Q: What does DFT-LDA give for molybdenum-site antimony in MoTiW2S8 (P3m1, trigonal) (1 out of 4)?
A: The density of states within about 0.4 eV of the Fermi level is 0.219 states/eV per atom.

Q: What does r²SCAN+D3(BJ)-ATM give for GaCu3La2 (Fmmm, orthorhombic)?
A: The density of states within about 0.4 eV of the Fermi level is 0.783 states/eV per atom.

Task: estimate the vdW-DF result for Al3B4N6As (R3m, rhombohedral).
Answer: density of states within about 0.4 eV of the Fermi level 0.053 states/eV per atom

Task: estimate the r²SCAN result for neutral antisite germanium on the silicon sublattice (site 2 of 4) in ordered Si0.5Ge0.125Sn0.375 (P3m1, trigonal) (32-atom supercell).
Answer: density of states within about 0.4 eV of the Fermi level 0.066 states/eV per atom

Q: What does rev-vdW-DF2 give for Nb5Te4 (I4/m)?
A: The density of states within about 0.4 eV of the Fermi level is 0.643 states/eV per atom.

Task: estimate the HSE result for a neutral niobium vacancy (next to 14 Nb) in Au2Nb5 (I4/mmm, tetragonal) (35-atom supercell).
Answer: density of states within about 0.4 eV of the Fermi level 0.727 states/eV per atom

Task: estimate the GGA-PBEsol result for aluminum-site lead (next to 6 Al, 5 Pt and 2 Rh) in Al4Pt3Rh (R3, rhombohedral) (1 out of 16).
Answer: density of states within about 0.4 eV of the Fermi level 0.395 states/eV per atom

Task: estimate the r²SCAN+SOC result for Nb2Ti2CN3 (P4mm, tetragonal).
Answer: density of states within about 0.4 eV of the Fermi level 0.428 states/eV per atom

Q: What does DFT-LDA give for nickel-site aluminum in Ni3N (P6_322, hexagonal) (1 out of 18)?
A: The density of states within about 0.4 eV of the Fermi level is 0.609 states/eV per atom.

Q: What does HISS give for a neutral boron vacancy (9-fold site) in Mn2MoB4 (Immm, orthorhombic) (35-atom supercell)?
A: The density of states within about 0.4 eV of the Fermi level is 0.228 states/eV per atom, the spin polarisation near the Fermi level is 3.67 %, the net spin moment of the cell is 29.56 μB and the largest spin moment on one atom is 3.455 μB.

Task: estimate the OFR2 result for Bi substituting for Sn in A15 Mo3Sn (Pm-3n) (1 in 8).
Answer: density of states within about 0.4 eV of the Fermi level 0.596 states/eV per atom

Q: What does HSE give for a neutral strontium vacancy in Al4AgPt3Sr2 (P-4m2, tetragonal) (30-atom supercell)?
A: The density of states within about 0.4 eV of the Fermi level is 0.407 states/eV per atom.

Task: estimate the r²SCAN+SOC result for Sn substituting for Bi (site 2 of 2) in Bi3Se4 (R-3m) (1 in 12).
Answer: density of states within about 0.4 eV of the Fermi level 0.297 states/eV per atom

Q: What does OFR2 give for SnTiZr (P4/nmm, tetragonal)?
A: The density of states within about 0.4 eV of the Fermi level is 0.933 states/eV per atom.

Q: What does HSE give for Sc substituting for Nb (site 1 of 3) in Nb5Ru (C2/m) (1 in 20)?
A: The density of states within about 0.4 eV of the Fermi level is 0.716 states/eV per atom.

Task: estimate the r²SCAN result for a neutral indium vacancy (11-fold site) in In5PtZr (P4/mmm, tetragonal) (28-atom supercell).
Answer: density of states within about 0.4 eV of the Fermi level 0.388 states/eV per atom